Computed values

gaseous Cu(acac)(PF3), name: (acetylacetonato)(trifluorophosphine)copper by ωB97M-V//ωB97X-D3(BJ) (remark: not checked against measurements) -> VIE 8.33 eV, adiabatic IE 7.88 eV, adiabatic electron affinity EA_ad 0.26 eV, E(neutral) − E(anion) at the anion's equilibrium geometry 2.99 eV
gaseous CF2Cl, name: chlorodifluoromethyl radical by B2GP-PLYP-D3(BJ)//ωB97X-D3(BJ) (remark: not checked against measurements) -> VIE 10.06 eV, vertical EA 0.51 eV, E(neutral) − E(anion) at the anion's equilibrium geometry 3.56 eV
gaseous Sn(allyl), name: (allyl)tin by CCSD(T)//ωB97X-D3(BJ) (remark: not checked against measurements) -> VIE 6.43 eV, adiabatic IE 6.40 eV, vertical EA 0.43 eV, adiabatic electron affinity (AEA) for forming the rearranged anion 0.75 eV, VDE of the anion after isomerisation 1.16 eV
gaseous BMe2I, name: iododimethylborane by PBE0-D3(BJ)//ωB97X-D3(BJ) -> VIE 9.23 eV, adiabatic IE 9.07 eV
gaseous AlH2(SiH3), name: dihydrido(silyl)aluminium by CCSD(T)//ωB97X-D3(BJ) (remark: not checked against measurements) -> VIE 9.89 eV, adiabatic IE 8.92 eV, vertical EA 0.54 eV, adiabatic electron affinity EA_ad 0.82 eV, E(neutral) − E(anion) at the anion's equilibrium geometry 1.40 eV
gaseous RuH(CO)2, name: dicarbonylhydridoruthenium by CCSD(T)//ωB97X-D3(BJ) (remark: not checked against measurements) -> VIE 8.17 eV, adiabatic IE 7.33 eV, adiabatic electron affinity EA_ad 1.98 eV, E(neutral) − E(anion) at the anion's equilibrium geometry 2.38 eV
gaseous Hf(OMe)2, name: dimethoxohafnium by r2SCAN-D4//ωB97X-D3(BJ) (remark: not checked against measurements) -> VIE 6.34 eV, adiabatic IE 5.74 eV, adiabatic electron affinity EA_ad 0.49 eV, E(neutral) − E(anion) at the anion's equilibrium geometry 0.76 eV
gaseous GaH2(NH3), name: amminedihydridogallium by PBE0-D3(BJ)//ωB97X-D3(BJ) (remark: not checked against measurements) -> VIE 6.61 eV, adiabatic IE 5.61 eV, electron affinity (adiabatic, anion in loosely held pieces) 0.67 eV, vertical detachment energy of the anion (weakly bound fragments) 1.68 eV
gaseous RhCp(NMe3), name: (cyclopentadienyl)(trimethylamine)rhodium by PBE0-D3(BJ)//ωB97X-D3(BJ) (remark: not checked against measurements) -> VIE 5.75 eV, adiabatic IE 5.44 eV
gaseous Os(OH)3, name: trihydroxoosmium by PBE0-D3(BJ)//ωB97X-D3(BJ) (remark: not checked against measurements) -> VIE 8.07 eV, adiabatic IE 7.78 eV, vertical EA 0.93 eV
gaseous SiMe3(NHSiMe3), name: hexamethyldisilazane (HMDS) by r2SCAN-D4//ωB97X-D3(BJ) (remark: not checked against measurements) -> VIE 8.22 eV, adiabatic IE 7.94 eV
gaseous P(SH), name: (sulfanyl)phosphorus by r2SCAN-D4//ωB97X-D3(BJ) (remark: not checked against measurements; a ground state's spin is unsure) -> VIE 8.47 eV, adiabatic IE 8.37 eV, vertical EA 1.20 eV, adiabatic electron affinity EA_ad 1.29 eV
gaseous Ni(NMe2)2, name: bis(dimethylamido)nickel by B2GP-PLYP-D3(BJ)//ωB97X-D3(BJ) (remark: not checked against measurements; a ground state's spin is unsure) -> VIE 6.29 eV, adiabatic IE 6.21 eV, vertical EA 1.75 eV, adiabatic electron affinity EA_ad 1.88 eV
gaseous SiMe2(iBu), name: isobutyldimethylsilicon by r2SCAN-D4//ωB97X-D3(BJ) (remark: not checked against measurements) -> VIE 7.11 eV, adiabatic IE 6.02 eV, vertical EA 0.18 eV, E(neutral) − E(anion) at the anion's equilibrium geometry 1.31 eV
gaseous SiBr(NMe2)2, name: bromobis(dimethylamido)silicon by PBE0-D3(BJ)//ωB97X-D3(BJ) (remark: not checked against measurements) -> VIE 7.14 eV, adiabatic IE 5.87 eV, vertical EA 0.70 eV, adiabatic electron affinity EA_ad 1.63 eV, E(neutral) − E(anion) at the anion's equilibrium geometry 2.60 eV
gaseous WF2Cl3, name: trichlorodifluorotungsten by r2SCAN-D4//ωB97X-D3(BJ) (remark: not checked against measurements) -> VIE 8.79 eV, adiabatic IE 8.36 eV, vertical EA 2.37 eV, adiabatic electron affinity EA_ad 2.75 eV, E(neutral) − E(anion) at the anion's equilibrium geometry 3.11 eV
gaseous GeMe3(NH2), name: aminotrimethylgermane by PBE0-D3(BJ)//ωB97X-D3(BJ) (remark: not checked against measurements) -> VIE 8.83 eV, adiabatic IE 8.25 eV
gaseous HfCl4(SMe2), name: tetrachloro(dimethyl sulfide)hafnium by ωB97M-V//ωB97X-D3(BJ) (remark: not checked against measurements) -> VIE 10.06 eV, adiabatic IE 9.03 eV, vertical EA 0.50 eV, adiabatic electron affinity EA_ad 0.87 eV, E(neutral) − E(anion) at the anion's equilibrium geometry 1.59 eV
gaseous Nb(NEt2)2, name: bis(diethylamido)niobium by B2GP-PLYP-D3(BJ)//ωB97X-D3(BJ) (remark: not checked against measurements) -> VIE 5.74 eV, IE_ad (rearranged cation structure) 5.36 eV
gaseous RhBr2, name: rhodium dibromide by B2GP-PLYP-D3(BJ)//ωB97X-D3(BJ) (remark: not checked against measurements) -> VIE 9.64 eV, vertical EA 3.49 eV, adiabatic electron affinity EA_ad 3.59 eV, E(neutral) − E(anion) at the anion's equilibrium geometry 3.69 eV
gaseous TiClI, name: chloroiodotitanium by r2SCAN-D4//ωB97X-D3(BJ) -> VIE 8.05 eV
gaseous PdOCl, name: chlorooxopalladium by r2SCAN-D4//ωB97X-D3(BJ) (remark: not checked against measurements) -> VIE 10.63 eV, adiabatic IE 10.67 eV, vertical EA 3.09 eV, adiabatic electron affinity EA_ad 3.15 eV, E(neutral) − E(anion) at the anion's equilibrium geometry 3.22 eV
gaseous RhCl(OH), name: chloro(hydroxo)rhodium by PBE0-D3(BJ)//ωB97X-D3(BJ) (remark: not checked against measurements) -> VIE 9.69 eV, adiabatic IE 9.64 eV, vertical EA 2.35 eV, adiabatic electron affinity EA_ad 2.48 eV, E(neutral) − E(anion) at the anion's equilibrium geometry 2.67 eV
gaseous Ru(CO)4, name: tetracarbonylruthenium by B2GP-PLYP-D3(BJ)//ωB97X-D3(BJ) (remark: not checked against measurements) -> VIE 8.61 eV, adiabatic IE 7.79 eV, vertical EA 1.41 eV, adiabatic electron affinity EA_ad 1.96 eV, E(neutral) − E(anion) at the anion's equilibrium geometry 2.42 eV
gaseous Hf(NHMe)(OMe)3, name: trimethoxo(methylamido)hafnium by B2GP-PLYP-D3(BJ)//ωB97X-D3(BJ) (remark: not checked against measurements) -> VIE 8.17 eV, adiabatic IE 7.58 eV
gaseous IrF4, name: iridium tetrafluoride by r2SCAN-D4//ωB97X-D3(BJ) (remark: not checked against measurements) -> VIE 12.05 eV, vertical EA 3.47 eV, adiabatic electron affinity EA_ad 3.83 eV, E(neutral) − E(anion) at the anion's equilibrium geometry 4.08 eV
gaseous RuF2Cl2, name: dichlorodifluororuthenium by B2GP-PLYP-D3(BJ)//ωB97X-D3(BJ) (remark: not checked against measurements; a ground state's spin is unsure) -> VIE 10.30 eV, adiabatic IE 9.94 eV, vertical EA 3.17 eV, adiabatic electron affinity EA_ad 4.50 eV
gaseous Mo(Me-amd), name: (N,N'-dimethylacetamidinato)molybdenum by r2SCAN-D4//ωB97X-D3(BJ) (remark: not checked against measurements) -> VIE 5.77 eV, adiabatic IE 5.27 eV, vertical EA 0.14 eV
gaseous Ni(CO)3(PMe3), name: tricarbonyl(trimethylphosphine)nickel by ωB97M-V//ωB97X-D3(BJ) (remark: not checked against measurements; the double hybrid and the other functionals disagree) -> VIE 7.35 eV, adiabatic IE 6.81 eV
gaseous Mo(tBu)Cl5, name: (tert-butyl)pentachloromolybdenum by B2GP-PLYP-D3(BJ)//ωB97X-D3(BJ) (remark: not checked against measurements; the neutral has a lower form) -> VIE 9.11 eV, IE_ad (rearranged cation structure) 6.51 eV
gaseous Sn(nBu)Cl3, name: butyltrichlorotin by r2SCAN-D4//ωB97X-D3(BJ) (remark: not checked against measurements) -> VIE 9.98 eV, adiabatic IE 9.45 eV, vertical EA 0.32 eV, adiabatic electron affinity EA_ad 1.85 eV, E(neutral) − E(anion) at the anion's equilibrium geometry 3.13 eV
gaseous WCl6, name: tungsten hexachloride by ωB97M-V//ωB97X-D3(BJ) (remark: not checked against measurements) -> VIE 11.26 eV, adiabatic IE 10.16 eV, vertical EA 4.21 eV, adiabatic electron affinity EA_ad 4.44 eV, E(neutral) − E(anion) at the anion's equilibrium geometry 4.58 eV